DFT results

DFT-r2SCAN run on BaCu9Ga4 in I4/mcm finished: average volume per atom = 14.8 Å^3/atom
r2SCAN+rVV10 run on orthorhombic CsMgScTe3 in Cmcm finished: average volume per atom = 34.9 Å^3/atom